Calculated properties

amorphous Si3N4 with surface densities of 4.3 NH2 and 4.3 NH per nm², (cyclopentadienyl)tris(dimethylamido)hafnium adsorbed on a full inhibitor layer of butanal (bound by butanal → C4H8O*; 0.9 per nm²), 1.16 nm² cell, gas at 10 Pa; transition-state theory on ωB97M-V//r²SCAN+rVV10 (remark: not checked against measurements; one patch of a glass that a learned potential made; the slab has a lower form; with estimated vibrations); log10 of the equilibrium fractional coverage by the intact molecule, ignoring reactions (250 °C) -2.9
low-density a-InGaZnO4 (ρ = 4.75 g/cm³), O atom (bonded to 1 In, 1 Ga and 1 Zn; 3.22 Å from the defect) at an O vacancy holding one H (charge -1; as H on metal; the missing O was bonded to 1 In and 2 Ga; nearest metals Ga at 1.6 Å, Ga at 1.8 Å, In at 2.3 Å, Zn at 3.2 Å and Zn at 3.2 Å); LAK on r²SCAN geometries (remark: such values missed their lab check; a learned potential made the glass; metals trap two of the electrons, and in HSE06 such forms are almost never as stable as charge +1); quadrupole coupling C_Q of ¹⁷O 4.60 MHz
amorphous 1:1:4 indium-gallium-zinc oxide, H atom (neighbours Zn at 1.78 Å (which has 4 O), Zn at 1.79 Å (3 O); nearest O at 2.38 and 2.42 Å) with the most spin in its sphere at interstitial H (charge 0; as H on metal; nearest metals Zn at 1.8 Å, Zn at 1.8 Å, Ga at 3.1 Å, In at 3.1 Å and Zn at 3.2 Å); HSE06 on r²SCAN geometries (remark: a learned potential made the glass; the structure isn't a minimum in HSE06; this form is never the stable one in HSE06); net s spin on the atom (in its PAW sphere) 0.207 electrons
gaseous LaFCl2, name: dichlorofluorolanthanum; ωB97X-D3(BJ); zero-point energy 0.088 eV
clean Si(100)-p(2×2) surface with asymmetric dimers, O atom (in OH; bonded to H, and to Si of the surface) of reacted acetylacetone (enol) (split into C5H7O (on Si) and OH (on Si)), coverage 0.85 per nm²; r²SCAN+rVV10 (remark: other products may be lower); bond length O-H 0.96 Å; bond length O-Si (to the surface) 1.66 Å; height above the adsorbate-free surface's top heavy atom 1.2 Å
H interstitial in amorphous In-Ga-Zn-O (In:Ga:Zn = 1:3:2), 168-atom sample no. 7, Fermi level at the conduction band minimum, against ½H2; hybrid DFT (HSE06) (remark: a learned potential made the glass; the activation energy is too high, to judge by measurements); lowest formation energy plus long-range migration barrier (charge +1) 0.65 eV
dissociation of gaseous MnBr(CO)3⁺ into Mn(CO)3 and Br⁺; ωB97M-V//ωB97X-D3(BJ) (remark: not checked against measurements; far from the other functionals); dissociation energy at 0 K 8.50 eV
one Ar atom on free-standing pristine monolayer 1H-MoSe2, at the transition state for passing through; r²SCAN+rVV10; net spin moment 0.00 μB